Computed values

Formula; Space group; System; Method; Remark; Lowest zone-center optical phonon frequency (negative if imaginary) [cm-1]
GaS; -; sheet, -1.2% biaxial strain in its plane; DFT-PBE; -; 69.37
PtCo3SiGe3; Pm; -; SevenNet-l3i5 (machine-learned potential); -; 85.71
rock-salt NbC; Fm-3m; -4.5% biaxial strain in the (111) plane, other dimensions held; MACE-MPA-0 (machine-learned potential); -; 537.0
HgGeSb2; R3m, #160; -; MACE-MPA-0 (machine-learned potential); -; 30.83
HfSiO4 (hafnium(IV) silicate); Cmmm, #65; -; DFT-r2SCAN; -; 152.9
LuNbO4 (lutetium orthoniobate); P2_1, #4; -; SevenNet-l3i5 (machine-learned potential); -; 92.61
B2 CoGa; -; -4.5% biaxial strain in the (001) plane, other dimensions held; DFT-PBEsol; doubtful: differences from other cells or methods may come from unequal k-meshes, smearings or other settings; 291.8
δ-titanium(III) nitride; -; +1.5% biaxial strain in the (110) plane; MEAM (force field); -; 499.3